Formula & System & Theory & Remark & Average bond length between N in the outermost atomic layer and its host neighbors [Å] & ⟨d(N–host)⟩, layer 3, between dimer rows [Å] & Average N–host bond length, third atomic layer, beneath a dimer row [Å] & Average N bond length to host neighbours, layer 4 (between dimer rows) [Å] & ⟨d(N–host)⟩, layer 4, under a dimer row [Å] & Mean bond length ⟨d(N–host)⟩ for N at a site in the 6th atomic layer [Å] \\
\hline
clean Si(001)-(2×1) surface, ε$_{xx}$ = ε$_{yy}$ = −3.0% & neutral N atom on Si's site, lateral cell area of 2.22 nm² & r2SCAN+rVV10 & includes a rearrangement of the surface & 1.80 & 1.81 & 1.93 & 1.82 & 1.80 & 1.98 \\